DFT results

| crystal | space group | system | theory | remark | result |
|---|---|---|---|---|---|
| Sc2Ge2Te5 | P-3m1 | -2.4% uniaxial strain along [0001] | rev-vdW-DF2 | - | energy difference ΔE with respect to the unstrained lattice 2.614 meV atom⁻¹; applied uniaxial stress (σ > 0 for tension) -1.211 GPa |
| inverse perovskite Ba3PbO | - | - | CHGNet 0.3.0 (machine-learned potential) | - | polycrystalline P-wave velocity 2.689 km/s; vt (polycrystal) 1.204 km/s; θD from elastic constants 124.6 K |
| Pt6GeSi2 | P-6 | +2% uniaxial strain along [0001] | PBEsol | - | DOS within ~0.2 eV of EF 0.210 states/eV per atom; energy difference ΔE with respect to the unstrained lattice 1.603 meV atom⁻¹; applied uniaxial stress (σ > 0 for tension) 1.771 GPa |
| Be4I5Br3 | No. 1 | -1.5% biaxial strain in the (001) plane | LDA | doubtful | hole conductivity effective mass (directional harmonic mean) 2.824 m_0 |
| La4O4SSe | No. 10 | +3.6% biaxial strain in the (001) plane, other dimensions held | SevenNet-0 (machine-learned potential) | - | energy difference ΔE with respect to the unstrained lattice 30.34 meV atom⁻¹; average in-plane stress (tensile positive) 6.043 GPa |
| CaVCl5 | C2/c | - | PBEsol | doubtful | DOS within ~0.4 eV of EF 0.435 states/eV per atom; degree of spin polarisation around EF 100 % |
| Ta2Be | I4/mcm | - | PBEsol | - | DOS within ~0.2 eV of EF 0.683 states/eV per atom; direction-averaged ωp 4.400 eV; ħω_p,ab 3.919 eV; c-axis Drude plasma frequency 5.231 eV; orientationally averaged ρλ figure of merit 10.24 10⁻¹⁶ Ω m²; in-plane ρ0 × λ (⊥ c) 13.28 10⁻¹⁶ Ω m² |
| WRu | No. 123 | - | PBE | - | cell volume per atom 14.9 Å³ per atom |